Calculated properties

Formula & Symmetry & System & Theory & Surface energy per unit area [J m⁻²] \\
\hline
Mg$_2$Nb$_2$O$_7$ & C2/m, No. 12 & (110) surface, 10.4 Å thin film & HSE06 hybrid DFT & 0.6 \\